Calculated properties

- Hf3N4 (hafnium(IV) nitride) in C2/m, No. 12: r²SCAN shortest bond length from N to its first coordination sphere 2.104 Å, distance from nitrogen to the furthest atom in its first coordination sphere 2.326 Å
- AlBN2 in Pm, No. 6: r2SCAN+rVV10 shortest bond length from N to its first coordination sphere 1.369 Å, distance from nitrogen to the furthest atom in its first coordination sphere 1.607 Å
- ZnFe2MnN in P4/mmm, No. 123, +2% biaxial strain in (110), no Poisson relaxation: r²SCAN (remark: doubtful: two programs disagree under PBEsol) shortest bond length from N to its first coordination sphere 1.904 Å, distance from nitrogen to the furthest atom in its first coordination sphere 2.049 Å